Q: What does DFT (r2SCAN) give for a Ge dangling bond (backed by two Si and one Ge) with added O near the interface of SiO2 on relaxed Si0.5Ge0.5(001) (0.9 Å into the Si0.5Ge0.5 from interface 1) (remark: one site in one model; a lower structure may be missing; the passivant also bonds to other atoms; its rebonding leaves an atom further out short of a bond; the same calculation in HSE06 missed its lab check)?
A: The trap energy ET − EV for the 0/-1 transition, with respect to the Si0.5Ge0.5 valence band is 0.55 eV.